Crystal & System & Method & Remark & Absolute IR intensity A per cell (E-field perpendicular to the surface) [km/mol] \\
\hline
α-cristobalite SiO$_2$(101) surface with 4.9 single silanol groups per nm² & band of the O-H stretch of hydrogen-bonded OH bonded to Si (one mode per cell) at the reacting site after the step O-MoCl3(OH)* + H2O → O-MoCl2(OH)2* + HCl (earlier: MoCl5 binds at O-H and loses Cl as HCl, then H2O replaces the grafted group's Cl with OH, releasing HCl), 1.6 nm² cell & rev-vdW-DF2 & not checked against measurements; the product may have lower forms & 170 \\
bare Mo(110) surface & band of the in-plane vibration of H bonded to three Mo (mixed with the up-and-down vibration of H bonded to three Mo; 2 modes per cell) at the reacting site after the step SiH4 → SiH3* + H*, 1.1 nm² cell & rev-vdW-DF2 & not checked against measurements; the product may have lower forms & 0.1 \\